SnGe3S4 (Pm, monoclinic)
functional: GGA-PBE
remark: doubtful
electron effective mass: 0.25 mₑ

HfTiS2Se2, sheet, +1% biaxial strain in its plane
functional: GGA-PBEsol
remark: doubtful
DOS near EF (about ±0.2 eV): 0.106 states/eV per atom

InY2N3 (P-3m1, trigonal), ε_[0001] = +2%, uniaxial
functional: GGA-PBE
calculated minimum direct energy gap: 0.890 eV

wurtzite BeO (P63mc), -0.5% biaxial strain in the (0001) plane
functional: MACE-MPA-0 (machine-learned potential)
elastic strain energy: 0.520 meV/atom
average in-plane stress (tensile positive): -2.404 GPa

Fe2Ag2B2O7 (Cc, monoclinic)
functional: PBE+U
ΔHf: -1.75 eV atom⁻¹

body-centered tetragonal In
functional: PET-OMat-S (machine-learned potential)
C11: 55.09 GPa
C12: 17.08 GPa
C13: 31.40 GPa
C33: 47.18 GPa
C44: 22.01 GPa
experiment: C11 = 44.5 GPa (single crystal, 293 K), C12 = 39.5 GPa (single crystal, 293 K), C13 = 41.51 GPa (bct, single crystal, 300 K), C33 = 45.15 GPa (bct, single crystal, 300 K), C44 = 6.5 GPa (tetragonal, single crystal, 298 K, adiabatic)

CoF3 (Pm-3m)
functional: r²SCAN
maximum atom-resolved spin moment: 3.277 μ_B
experiment: CoF3 (rhombohedral VF3 type, R-3c): ordered moment = 4.4 μB (for Co, neutron diffraction)

SnSi7C8 (Cm, monoclinic)
functional: PBE0@PBE
calculated band gap Eg: 3.19 eV

hexagonal GeSb2Te4
functional: r²SCAN
remark: doubtful
DOS near EF (about ±0.2 eV): 0.300 states/eV per atom

Ge2SiN4 (Cc), +3% biaxial strain in the (100) plane
functional: HSE06@PBE
calculated minimum direct energy gap: 3.643 eV

SiGe (C2/m, monoclinic), (100)-plane biaxial strain: -0.75%
functional: PBE0@PBE
calculated minimum direct energy gap: 1.900 eV

ScAs (Fm-3m), on the lattice of ScP
functional: PW91
density of states at the Fermi level: 0.128 states/eV per atom